SCAN run on AgNiP in P4/nmm finished: electronic DOS in a window of about ±0.2 eV centered on the Fermi energy = 0.668 states/eV per atom
optPBE-vdW run on Si₃CGe₂ in I4̄m2, -3.6% uniaxial strain along [110], other dimensions held finished: electronic DOS in a window of about ±0.2 eV centered on the Fermi energy = 0.066 states/eV per atom, elastic strain energy = 12.01 meV atom⁻¹, uniaxial stress (+ tensile, − compressive) = -6.029 GPa
mBEEF run on ZrAuCu₄ in F4̄3m, +1.6% biaxial strain in the (111) plane finished: electronic DOS in a window of about ±0.2 eV centered on the Fermi energy = 0.520 states/eV per atom, elastic strain energy = 4.251 meV atom⁻¹, average in-plane stress (tensile positive) = 3.854 GPa
HSE06 run on Ta₃Nb₂CN₄ in P3m1 finished: electronic DOS in a window of about ±0.2 eV centered on the Fermi energy = 0.206 states/eV per atom
r2SCAN+SOC run on Au₃AgCu₂ in P4/mmm finished: electronic DOS in a window of about ±0.2 eV centered on the Fermi energy = 0.293 states/eV per atom
optB88-vdW run on ordered PtS₁.₅Te₀.₅ in P3m1 finished: electronic DOS in a window of about ±0.2 eV centered on the Fermi energy = 0.247 states/eV per atom
N12 run on full-Heusler Co₂MnGa finished: electronic DOS in a window of about ±0.2 eV centered on the Fermi energy = 0.529 states/eV per atom, average electron speed at the Fermi level = 1.810 10⁵ m/s, near-E_F spin polarization = 77.13 %, maximum local spin moment = 2.610 μB; vs experiment: ordered moment 3 μB (L21, for Mn)
HSE06 run on SnTe in P6₃mc finished: electronic DOS in a window of about ±0.2 eV centered on the Fermi energy = 0.040 states/eV per atom